Calculated properties

crystal; system; theory; remark; formation energy (against CH4(g) and H2(g)) [eV]; change in adsorption energy from the clean surface (positive if weaker) [eV]
CHCHC on the (0001) surface of ruthenium precovered with 9.8 oxygen atoms per nm²; surface cell area 1.02 nm²; optB88-vdW//rev-vdW-DF2; the same calculation in rev-vdW-DF2 missed its lab check on clean surfaces; 3.97; 1.28